Computed values

gaseous Pt(PF3)⁺, doublet, cation of: (trifluorophosphine)platinum / ωB97X-D3(BJ) / Pt-P distance: 2.147 Å
gaseous Pt(PMe3)⁻, doublet, anion of: (trimethylphosphine)platinum / ωB97X-D3(BJ) (remark: more diffuse functions might bind the anion more) / Pt-P distance: 2.113 Å